Calculated properties

Ga at an Zr site in a-Ru50Zr50, averaged over sites
functional: PBEsol on r2SCAN geometries
remark: not checked against measurements; a learned potential made the glass; only 1 site gave a value
E_sub (vs. bulk Ga and bulk Zr): 0.58 eV

the reaction Mo(CH2CHCH2)Cp(CO)2* + H* → Mo(CH2CHCH2)(CO)2* + CpH* on Mo(321)
functional: harmonic transition-state theory on optB88-vdW//rev-vdW-DF2
remark: the same calculation in rev-vdW-DF2 missed its lab check on barriers; the barrier may be far too high, as the path may not begin at the reactant's lowest pose; only an estimate, as no saddle converged
log10 of the reverse rate constant in s⁻¹ at 300 °C, per site at unit coverages: -1.5

O-precovered Ir(211) (9.1 × 10¹⁴ O cm⁻²): H2* → 2 H*, periodic surface cell of 1.09 square nanometres
functional: optB88-vdW//rev-vdW-DF2
remark: the same calculation in rev-vdW-DF2 missed its lab check on clean surfaces' barriers; the layer has a lower arrangement that the search missed; the search may have missed a lower arrangement of the layer; the saddle is mainly another motion than the bond's breaking
saddle-point energy with respect to the gaseous reactant: 0.05 eV

rhombohedral perovskite AlLaO3, N-for-O substitution (N_{O}), spin state with total moment 1 μB for defect charge +2 and 2 μB for defect charge +1, metastable form of the defect at charge +1
functional: r²SCAN
remark: one charge is never the lowest (negative U); a lower electronic state was found; such values missed their lab check
reorganization energy in charge state +2, from the optimized geometry of charge state +1: 1.36 eV
electron–phonon coupling strength (Huang–Rhys factor) in charge state +2, from the geometry of charge state +1: 50
effective phonon energy at charge +2, +2/+1 configuration coordinate: 23 meV
effective phonon energy at charge +1, +2/+1 configuration coordinate: 21 meV
PL band width W(0 K) for hole capture by the +1 state: 0.51 eV

α-cristobalite SiO2(101) surface with a single-silanol density of 4.9 nm⁻², reaction O-AlMe(OiPr)* + OH → O-Al(OH)(OiPr)* + Me (ligand's substitution by a radical; following O-H* + AlMe2(OiPr) → O-AlMe(OiPr)* + CH4; the grafted Al is bonded to one O and one OH of the surface), 1.63 nm² simulation cell
functional: r2SCAN+rVV10
remark: not checked against measurements; a barrierless path may exist; the saddle may be that of another motion
ETS relative to separated reactants: -1.49 eV
Ea,rev (from adsorbed products): 0.92 eV

periclase (MgO), B–Sc defect pair (B_{Mg}–Sc_{Mg}), q = +1, S = 1/2, approximate Cs symmetry
functional: PBEsol on HSE06 geometries
spin population summed over all B atoms: 0.56 electrons
spin population summed over all Mg atoms: 0.12 electrons
spin population summed over all O atoms: 0.32 electrons
spin population summed over all Sc atoms: 0.00 electrons

α-quartz GeO2, Al–N defect pair (Al_{Ge}–N_{O}), charge 0, spin 1, about C1 symmetry, nucleus: O with 2 Ge at 1.74 Å, 3.05 Å from the atom with the most spin
functional: DD-PBE0 on HSE06 geometries
isotropic hyperfine interaction with the oxygen-17 nucleus: -3.45 MHz
anisotropic ¹⁷O hyperfine coupling constant b (A∥ = a + 2b): -1.04 MHz
e²qQ/h for ¹⁷O: -7.60 MHz
site spin magnetisation (Voronoi-cell integration): 0.011 electrons

Cu [Fm-3m], Bi migration by the vacancy mechanism, on Cu's site, paired with a vacancy of Cu
functional: PBEsol on r2SCAN geometries
remark: the same calculation in r2SCAN missed its lab check on differences between solutes
intrinsic diffusion activation energy (equilibrium vacancies): 1.53 eV
activation energy of diffusion at a fixed vacancy concentration: 0.28 eV

In-Zn-O in the amorphous phase (In:Zn at. ratio 2:1), O atom (bonded to 4 In; 3.55 Å from the defect) at interstitial H (charge -1; as H on metal; nearest metals In at 1.9 Å, In at 2.0 Å, Zn at 2.9 Å, In at 3.1 Å and In at 3.1 Å)
functional: LAK on r2SCAN geometries
remark: such values missed their lab check; a learned potential made the glass; usually not the lowest form at this charge; the sign means little, as η is near 1
¹⁷O NMR quadrupolar coupling parameter C_Q: -0.58 MHz

amorphous HfSiO4, reaction Si-O + H2S → Si-SH + H-O of one molecule with one Si-O bond, at one 1.62 Å bond picked as typical, with the attacked Si bonded to 4 O, and the leaving O to 2 Si at an angle of 138° to the bond
functional: rev-vdW-DF2 on r2SCAN+rVV10 geometries
remark: not checked against measurements; a learned potential made the glass; the search is unsure in glasses with a metal
ΔE(free molecule + empty glass → pre-reaction complex): 0.12 eV

4H-CSi [P63mc], Ta interstitial (Ta_{i}), 4H polytype, charge +2, spin 1/2, about Cs symmetry, nucleus: C with 4 Si at 1.86 to 2.06 Å and 1 Ta at 2.19 Å, 2.19 Å from the atom with the most spin, mean of 2 alike
functional: DD-PBE0 on HSE06 geometries
isotropic HFCC for ¹³C: 0.02 MHz
dipolar part of the ¹³C hyperfine interaction, (A∥ − A_iso)/2: 5.22 MHz
site spin magnetisation (Voronoi-cell integration): 0.059 electrons

aqueous oxidation of the Si-Si bond of SiF3-SiH2PH2 (a cluster model of phosphorus-doped silicon) by H2O2, with 3 extra water molecules treated explicitly, 1 mol L⁻¹ etchant, oxidation via a multistep mechanism
functional: DLPNO-CCSD(T)/CBS//B3LYP-D4 plus ωB97M-V/SMD solvation
remark: this method missed its lab check; the change with temperature is unreliable
log10 of the reaction rate per bond in 1/s from the Eyring equation at 80 °C with 1 M etchant: 2.3

the product complex of the gas-phase ligand exchange Co(Me-amd)2 + AlCl3 → Co(Me-amd)Cl + Al(Me-amd)Cl2, quartet; Me-amd: N,N'-dimethylacetamidinate
functional: ωB97X-D3(BJ)
Co–N distance (bond broken in the reaction): 2.01 Å
Mayer bond order of the Co–N bond broken in the reaction: 0.53
Al–Cl distance (bond broken in the reaction): 5.04 Å
Mayer bond order of the Al–Cl bond broken in the reaction: 0.00
r_Co–Cl (bond formed during the reaction): 2.21 Å
Mayer bond order (MBO) of the Co–Cl bond created during the reaction: 0.90

O vacancy complexed with NH near the o-Hf0.5Zr0.5O2(100)/a-SiO2 heterointerface, depth into orthorhombic Hf0.5Zr0.5O2 from interface 1: 0.3 Å
functional: HSE
remark: one site in one model; this method missed its lab check
one third of the trace of the 17O hyperfine tensor A, atom with the most spin, charge state +1: -68.9 MHz

gaseous Ti(C13H19)2 (C13H19 has SMILES C=C(C)[CH-]C1=CCC2CC1C2(C)C), from the crystal with space group P212121, 8 formula units per primitive cell
functional: r2SCAN on an unrelaxed geometry taken from a crystal
S = 1 state energy relative to S = 0: 87 kJ/mol

adsorbed SiH3 on the Si-terminated (10-12) surface of NbSi2 at a preadsorbed Si coverage of 13.7 atoms nm⁻², periodic surface cell of 1.53 square nanometres
functional: rev-vdW-DF2
remark: the layer has a lower arrangement that the search missed
total net Bader charge summed over the adsorbate atoms: 0.09 e
adsorbate-induced work function change: -0.13 eV
highest unscaled harmonic adsorbate frequency ω_max: 2156 1/cm

In-Ga-O in the amorphous phase (In:Ga at. ratio 1:5), O atom (bonded to 3 Ga; 2.98 Å from the defect) at an O vacancy holding one H (charge -1; as H on metal; the missing O was bonded to 1 In and 2 Ga; nearest metals Ga at 1.6 Å, Ga at 2.0 Å, In at 2.2 Å, Ga at 3.3 Å and Ga at 3.3 Å)
functional: HSE06 on r2SCAN geometries
remark: such values missed their lab check; a learned potential made the glass; metals trap two of the electrons, and in HSE06 such forms are almost never as stable as charge +1
¹⁷O NMR quadrupolar coupling parameter C_Q: 5.12 MHz

bare (111)-oriented Cu2O surface, ordered monolayer of the carboxylic acid C7HF5O2 (R-COOH → RCOO* + H*, R = pentafluorophenyl, H* on a surface anion), 3.23 molecules/nm², 2 per cell
functional: optB88-vdW on rev-vdW-DF2 geometries
remark: not checked against measurements; a non-stoichiometric surface may be more stable; includes a rearrangement of the surface
energy of reaction per attached molecule starting from the unfunctionalised substrate and the gas (negative if downhill): -2.30 eV

rock-salt CaO with 8 Be for Ca in 16 formula units, one quasi-random cell, stress-free, space group P1, pseudocubic axes a ≤ b ≤ c, single domain at 0 K and fixed strain
functional: GGA-PBEsol
remark: the same calculation in r2SCAN+rVV10 missed its lab check; the rock-salt cell is probably only metastable; the rock-salt cell is partly reconstructed
⟨εs⟩: 10.7
static dielectric constant along a: 9.23
static εr along b: 10.4
static relative permittivity along the c axis: 12.5

Nb4N3 [I4/mmm], In migration by the vacancy mechanism, on Nb's site, paired with a vacancy of Nb
functional: r²SCAN
Bader charge of In in the lowest-energy configuration: 0.17 e
μ(In) in the lowest-energy state: 0 Bohr magnetons
relaxation volume in the lowest-energy state: -0.3 Å3
closest In-N contact in the lowest-energy structure: 2.73 Å
closest In-Nb contact in the lowest-energy structure: 2.80 Å

rutile TiO2 [P42/mnm], Ga on Ti's site next to Mg on Ti's site, charge -3
functional: r²SCAN
remark: such values missed their lab check
O 1s core-electron binding energy shift ΔCEBE referenced to defect-free bulk (initial-state model, mean of 2 atoms at a distance of 1.3 Å from the defect centre): -0.50 eV
initial-state ΔEB(O 1s) w.r.t. perfect crystal (avg. of 2 atoms at r = 2.5 Å from defect center, lower-valued of 2 site types at this r): -0.16 eV
initial-state ΔEB(O 1s) w.r.t. perfect crystal (avg. of 2 atoms at r = 2.5 Å from defect center, higher-valued of 2 site types at this r): 0.00 eV
O 1s core-electron binding energy shift ΔCEBE referenced to defect-free bulk (initial-state model, mean of 2 atoms at a distance of 3.2 Å from the defect centre): -0.14 eV
O 1s core-electron binding energy shift ΔCEBE referenced to defect-free bulk (initial-state model, mean of 2 atoms at a distance of 3.3 Å from the defect centre): -0.31 eV

bare tetragonal SrTiO3(001), TiO2-ended, ordered monolayer of the phosphonic acid C10H6F17O3P (R-PO(OH)2 → RPO3H* + H*, R = 1H,1H,2H,2H-perfluorodecyl, H* on a surface anion), 1.65 molecules per nm², 1 per cell
functional: rev-vdW-DF2
remark: this kind of calculation missed its lab check
height of the monolayer's topmost atom above that of the uncoated surface, excluding hydrogen atoms: 8.8 Å

gas-phase dissociative electron attachment e⁻ + SiCl2(NMe2)2 → SiCl(NMe2)2⁻ + Cl
functional: CCSD(T)//ωB97X-D3(BJ)
remark: not checked against measurements
Eth (thermochemical, 0 K): 3.27 eV

zinc blende GaP [F-43m], Cd–vacancy defect pair (Cd_{Ga}–Va_{Ga}), charge -2, atom: Ga with 4 P at 2.36 to 2.63 Å, 3.5 Å from the defect
functional: r2SCAN ΔSCF
remark: such values missed their lab check, which had only other elements; one k-point can split like atoms by about 0.3 eV
ΔBE(Ga 2p) vs. defect-free bulk: -0.20 eV
initial-state contribution to the Ga 2p core-level shift relative to the perfect crystal: -0.14 eV
final-state contribution to the Ga 2p core-level shift relative to the perfect crystal: -0.06 eV